formula & symmetry & case & method & remark & result \\
\hline
marcasite FeTe₂ & Pnnm & cobalt atom occupying an iron lattice site (Co_Fe), 25% Co-doped & MS2 & doubtful & average DOS within approximately ±0.4 eV of the Fermi level 0.400 states/eV per atom \\
Ta₂O₃Se & P3m1 & - & vdW-DF-C09 & - & average DOS within approximately ±0.4 eV of the Fermi level 0.686 states/eV per atom \\
Ta₂TiMoS₈ & Pmm2 & neutral antisite molybdenum on the tantalum sublattice (Mo_Ta) (site 2 of 2), 24-atom simulation cell & DFT-LDA & - & average DOS within approximately ±0.4 eV of the Fermi level 0.599 states/eV per atom \\
Nb2AlC MAX phase & P63/mmc & Zn substituting for Al, 1 in 8 & r2SCAN meta-GGA & - & average DOS within approximately ±0.4 eV of the Fermi level 0.354 states/eV per atom \\
WZrS₄ & P-6m2 & neutral tungsten self-interstitial (Wᵢ), 24-atom simulation cell & vdW-DF & - & average DOS within approximately ±0.4 eV of the Fermi level 0.294 states/eV per atom \\
ZrTi₄N₅ & Immm & oxygen atom occupying a nitrogen lattice site (O_N) (site 1 of 3), 20% O-doped & DFT-LDA & - & average DOS within approximately ±0.4 eV of the Fermi level 0.487 states/eV per atom \\
TaWAl₁₀ & P312 & - & r2SCAN meta-GGA & doubtful & average DOS within approximately ±0.4 eV of the Fermi level 0.259 states/eV per atom \\
TaNbCN & Pmm2 & neutral missing carbon atom (v_C) (next to 2 Nb and 4 Ta), 32-atom simulation cell & r2SCAN meta-GGA & - & average DOS within approximately ±0.4 eV of the Fermi level 0.444 states/eV per atom \\
NiSbSe & P213 & - & WC & - & average DOS within approximately ±0.4 eV of the Fermi level 0.451 states/eV per atom \\
CuCo2S4 & Fd-3m & Si substituting for Co, 25% Si & WC & - & average DOS within approximately ±0.4 eV of the Fermi level 0.489 states/eV per atom \\
YRe₂SiB & Cmcm & - & GGA-PBE & - & average DOS within approximately ±0.4 eV of the Fermi level 0.517 states/eV per atom \\
ZrWN₂ & P-6 & bismuth atom occupying a zirconium lattice site (Bi_Zr) (3-fold site), 16.7% Bi-doped & r2SCAN+rVV10 & - & average DOS within approximately ±0.4 eV of the Fermi level 0.192 states/eV per atom \\
hcp Al & P63/mmc & (10-10) surface, 12.4 Å film & GGA-PBE & - & average DOS within approximately ±0.4 eV of the Fermi level 0.480 states/eV per atom \\
bcc Fe & Im-3m & substitutional silver (Ag_Fe), 1-in-32 replacement & r2SCAN meta-GGA & - & average DOS within approximately ±0.4 eV of the Fermi level 0.705 states/eV per atom; near-E_F spin polarization -62.97 %; largest single-site spin moment (m_max) 2.769 Bohr magnetons \\
TiMo2PtS8 & P3m1 & - & GGA-PBE & doubtful & average DOS within approximately ±0.4 eV of the Fermi level 0.320 states/eV per atom \\
ZrTiSi2 & Pmc21 & Hf substituting for Zr, 12.5% Hf & optB88-vdW & - & average DOS within approximately ±0.4 eV of the Fermi level 0.386 states/eV per atom \\